First-principles data

InGa2PAs2 (space group Imm2), S substituting for As, 10% S | GGA-PBEsol | computed widest gap near the Fermi level 0.395 eV | computed gap between filled and empty levels 0.000 eV
Mn₂Na₁₄O₉ (space group #147), neutral Na-site vacancy (VNa) (site 3 of 3), 25-atom cell | HSE06 hybrid DFT (remark: doubtful) | computed widest gap near the Fermi level 1.401 eV
ordered AlP₀.₂As₀.₈ (space group #1), neutral Al-site vacancy (VAl) (site 3 of 5), 30-atom cell | GGA-PBE (remark: doubtful: the moment doesn't fit the electron count, so bands are partly filled on this k-mesh) | computed widest gap near the Fermi level 1.166 eV | computed gap between filled and empty levels 0.000 eV
ordered Sc₀.₅In₀.₅N (space group #166) | r2SCANh | computed widest gap near the Fermi level 3.030 eV | computed gap between filled and empty levels 3.030 eV
AlGa₅P₆ (space group #6), neutral Ga-site vacancy (VGa) (site 5 of 5), 24-atom cell | GGA-PBE | computed widest gap near the Fermi level 1.345 eV | computed gap between filled and empty levels 0.000 eV
monoclinic SnK₂Cl₆, Cs atom occupying a K lattice site (CsK), 1 in 8 | HSE06@PBE | computed widest gap near the Fermi level 4.152 eV | computed gap between filled and empty levels 4.152 eV
BaPbSn2O6 (space group Amm2), neutral Pb-on-Sn antisite, 30-atom cell | HSE06@PBE | computed widest gap near the Fermi level 2.205 eV | computed gap between filled and empty levels 2.205 eV
AlBAs₂ (space group #160), neutral antisite As on the Al sublattice (AsAl), 28-atom cell | HSE06@PBE | computed widest gap near the Fermi level 0.672 eV | computed gap between filled and empty levels 0.443 eV
HfSSe, neutral Hf-site vacancy (VHf) (next to 1 S and 5 Se) in a sheet, 27-atom cell | HSE06 hybrid DFT | computed widest gap near the Fermi level 1.964 eV | computed gap between filled and empty levels 1.964 eV
ordered Hf₀.₅Zr₀.₅GeO₄ (space group #82), Ga atom occupying a Ge lattice site (GaGe) (site 1 of 2), 1 in 4 | GGA-PBEsol | computed widest gap near the Fermi level 3.860 eV | computed gap between filled and empty levels 0.000 eV
SnSi₅C₆ (space group #156), neutral antisite C on the Si sublattice (CSi) (site 4 of 5), 36-atom cell | GFN1-xTB (tight binding) | computed widest gap near the Fermi level 1.636 eV | computed gap between filled and empty levels 1.636 eV
ordered Sc₀.₂₅In₀.₅Ga₀.₂₅N (space group #156), Cd atom occupying a Ga lattice site (CdGa), 1 in 4 | r2SCAN+rVV10 | computed widest gap near the Fermi level 0.967 eV | computed gap between filled and empty levels 0.000 eV